Computed values

r2SCAN gives orthoferrite SmFeO3 (Pnma) (remark: 4f moments left out) a largest local moment of 3.80 μB, a Js of 0.00 T and an energy by which FM order is favored over the best competing order of -290 meV per magnetic atom. Experimentally, it has a saturation magnetisation of 0.0084 T (orthoferrite, weak net moment). r2SCAN predicts that tetragonal GaMnFe2 (I4/mmm, no. 139) (remark: the magnetic order is undecided) has a largest local moment of 3.52 μB, a Js of 2.01 T, a magnitude of the spin polarisation P at the Fermi energy of 65 % and an energy by which FM order is favored over the best competing order of 1 meV per magnetic atom. r2SCANh gives monoclinic vanadium(III) oxide (C2/c, no. 15) a largest local moment of 1.45 μB and a Js of 0.00 T. Measurements on it find an ordered moment of 1.2 μB (monoclinic, for V, neutron diffraction). r2SCAN predicts that tetragonal Co2BaGe2 (I4/mmm, no. 139) has a largest local moment of 1.30 μB, a Js of 0.00 T, a magnitude of the spin polarisation P at the Fermi energy of 0.00 % and an energy by which FM order is favored over the best competing order of -26 meV per magnetic atom. r2SCAN+U gives quadruple perovskite Fe4Cu3NdO12 (remark: 4f moments left out) a largest local moment of 3.91 μB, a Js of 0.00 T and an energy by which FM order is favored over the best competing order of -192 meV per magnetic atom. r2SCAN predicts that cubic Co4Fe3Mn (Im-3m, no. 229) has a largest local moment of 3.30 μB, a Js of 2.39 T, a magnitude of the spin polarisation P at the Fermi energy of 63 % and an energy by which FM order is favored over the best competing order of 198 meV per magnetic atom. r2SCAN+U+rVV10 gives K6Na2MnMo6O24·12H2O (R-3m) (remark: the magnetic order is undecided) a largest local moment of 2.71 μB, a Js of 0.04 T and an energy by which FM order is favored over the best competing order of 0.0 meV per magnetic atom. r2SCAN predicts that tetragonal IrMn3La2Si4 (P-4m2, no. 115) has a largest local moment of 3.59 μB, a Js of 0.23 T, a magnitude of the spin polarisation P at the Fermi energy of 24 % and an energy by which FM order is favored over the best competing order of -117 meV per magnetic atom. r2SCAN gives cubic AlCo6Sc12 (Im-3, no. 204) a largest local moment of 0.83 μB, a Js of 0.03 T, a magnitude of the spin polarisation P at the Fermi energy of 32 % and an energy by which FM order is favored over the best competing order of 14 meV per magnetic atom. r2SCAN+U+rVV10 gives NaTiF4 (Pbcn) a largest local moment of 0.69 μB, a Js of 0.00 T and an energy by which FM order is favored over the best competing order of -6 meV per magnetic atom. r2SCAN gives cubic PtCr3 (Pm-3n, no. 223) a largest local moment of 2.64 μB, a Js of 0.00 T, a magnitude of the spin polarisation P at the Fermi energy of 0.00 % and an energy by which FM order is favored over the best competing order of -394 meV per magnetic atom. r2SCAN+U+rVV10 predicts that monoclinic CaCo4Te4O12Br2 (C2/c, no. 15) (remark: the magnetic order is undecided) has a largest local moment of 2.59 μB, a Js of 0.00 T and an energy by which FM order is favored over the best competing order of -4 meV per magnetic atom.